Crystal	Symmetry	Theory	Remark	Bulk modulus [GPa]
In$_{3}$AlGa$_{2}$P$_{6}$	Cm, #8	GFN1-xTB (tight binding)	-	72
ordered TaSi$_{0.5}$Ge$_{1.5}$	Amm2, #38	PET-OMat-S (machine-learned potential)	-	147
Sr$_{2}$PbSnO	P4/mmm, #123	r²SCAN	-	51
In4SiCS2	I-42m	HSE06	-	69
YSeF	P$\bar{6}$m2, #187	SevenNet-0 (machine-learned potential)	-	79
ScAuAg	P4/mmm, #123	SevenNet-0 (machine-learned potential)	-	101
PtCu$_{5}$	P4/mmm, #123	PBEsol	-	172
ordered CsRhSe$_{0.5}$S$_{1.5}$	Cm, #8	MACE-MPA-0 (machine-learned potential)	-	60
MgY$_{2}$Ag	P4/mmm, #123	PET-OMat-S (machine-learned potential)	-	49
Hg$_{6}$TeS$_{5}$	P1, #1	PET-OMAD-S+D3(BJ) (machine-learned potential)	-	37
Ag$_{4}$Sn	I4/m, #87	PET-OMat-S (machine-learned potential)	-	78
CoRhTe$_{2}$Br$_{2}$	Pm, #6	r2SCAN+rVV10	-	34
Nb2Mo5W	Immm	PBEsol	-	261
ZrPd$_{6}$Au$_{2}$	C2/m, #12	EAM (force field)	-	159
SrAgCu$_{2}$Sb$_{2}$	P$\bar{3}$m1, #164	PET-MAD-S 1.6 (machine-learned potential)	-	61
MgCu$_{2}$Se$_{2}$	R$\bar{3}$m, #166	PBEsol	-	77
CoNi$_{4}$Cu$_{3}$	P3m1, #156	MACE-MPA-0 (machine-learned potential)	-	167
Sc$_{3}$RhGa$_{2}$	P4/mmm, #123	PET-OMAD-S (machine-learned potential)	-	96
TaV$_{3}$Pd$_{4}$	I4mm, #107	PET-OMat-S (machine-learned potential)	-	181
Fe$_{4}$Co$_{3}$PtNi$_{2}$	P4mm, #99	MACE-MPA-0 (machine-learned potential)	-	191
ordered VNi$_{5}$As$_{0.5}$P$_{0.5}$	I4/mmm, #139	MACE-MPA-0 (machine-learned potential)	-	192
Cu$_{4}$CoSn$_{2}$S$_{7}$	C2, #5	r²SCAN	not the ground state	77
Sc5SiS4	I4/m	r²SCAN	-	98
NiGaSnSiO$_{6}$	R3, #146	PET-OMat-S (machine-learned potential)	-	155
Co$_{3}$Ga$_{2}$	P4/mmm, #123	PBEsol	-	202
YCo$_{4}$Sn$_{6}$	I$\bar{4}$2m, #121	MACE-MPA-0 (machine-learned potential)	-	100
CuAgAl$_{2}$S$_{2}$Te$_{2}$	P1, #1	PBEsol	-	65
Ag$_{2}$In$_{3}$Bi	Fmm2, #42	PBEsol	-	64
Ga$_{7}$BAs$_{4}$Sb$_{4}$	Amm2, #38	MACE-MPA-0 (machine-learned potential)	-	56
TiTaMoCo	F$\bar{4}$3m, #216	SevenNet-0 (machine-learned potential)	-	217
YScCSe	R3m, #160	PET-OMat-S (machine-learned potential)	-	100
CaSnTeO6	P312	MACE-MPA-0+D3(BJ) (machine-learned potential)	-	104